DFT results

| formula | case | theory | bond length from Ti to the ligand's phosphoryl O [Å] | bond length R(Ti–O_oxo) [Å] | d_min(Ti–OH2) [Å] | maximum Ti–O(water) bond length [Å] |
|---|---|---|---|---|---|---|
| aqueous-phase [TiO(H₃PO₄)(H₂O)₄]2+ | distorted octahedral, singlet, ligand bound by 1 phosphoryl O, protonated at phosphoryl O ×3; ligand, in any protonation state: phosphate | B3LYP-D4/C-PCM with no outer waters | 2.002 | 1.610 | 2.077 | 2.616 |
| aqueous [TiO(H2PO4)(H2O)4]⁺ | distorted octahedral, singlet, ligand bound by 1 phosphoryl O, protonated at phosphoryl O ×2; ligand, in any protonation state: phosphate | B3LYP-D4/C-PCM with no outer waters | 1.949 | 1.619 | 2.075 | 2.630 |